First-principles data

1. orthorhombic Ti2PtSiGe (Cmmm): r2SCAN density ρ 8.558 g/cm^3, ⟨dNN⟩ 2.482 Å
2. triclinic CsRbLi2SnO4 (P-1): r2SCAN density ρ 4.484 g/cm^3, ⟨dNN⟩ 2.145 Å, lattice parameter along the a axis 5.898 Å, lattice parameter b 5.916 Å, length of lattice vector c 9.281 Å, average nearest-neighbor distance at the 4-coordinate Sn site 1.973 Å
3. tetragonal TaNb5W4Co2 (I4mm): r2SCAN (remark: doubtful: a missing or small moment may come from starting with too little spin, or none) density ρ 12.96 g/cm^3, ⟨dNN⟩ 2.734 Å, lattice parameter along the a axis 4.520 Å, length of lattice vector c 18.80 Å, average nearest-neighbor distance at the 8-coordinate Co site 2.703 Å
4. orthorhombic Cs2Mg2Zn6As3P3 (Fmm2), Fmm2 ordering, 47% unlike pairs: HSE06 density ρ 4.526 g/cm^3, ⟨dNN⟩ 2.657 Å, lattice parameter along the a axis 8.330 Å, lattice parameter b 8.491 Å, length of lattice vector c 21.25 Å
5. tetragonal Ta5WRu4 (P4/mmm): r2SCAN density ρ 15.55 g/cm^3, ⟨dNN⟩ 2.733 Å, lattice parameter along the a axis 3.196 Å, length of lattice vector c 15.61 Å, average nearest-neighbor distance at the 8-coordinate Ta site 2.747 Å
6. tetragonal TiNi2In (P4/mmm): r2SCAN density ρ 8.123 g/cm^3, ⟨dNN⟩ 2.592 Å, lattice parameter along the a axis 3.073 Å, length of lattice vector c 6.061 Å, average nearest-neighbor distance at the 14-coordinate In site 2.902 Å
7. rhombohedral Ta3VCrN5 (R3m): r2SCAN density ρ 11.74 g/cm^3, ⟨dNN⟩ 2.125 Å, lattice parameter along the a axis 3.098 Å, length of lattice vector c 36.53 Å, average nearest-neighbor distance at the 6-coordinate Ta site 2.181 Å
8. orthorhombic Li2AgCl (Cmcm): PBEsol density ρ 3.784 g/cm^3, ⟨dNN⟩ 2.470 Å, lattice parameter along the a axis 3.420 Å, lattice parameter b 22.62 Å, length of lattice vector c 3.566 Å, average first-shell bond length around the Li site 2.688 Å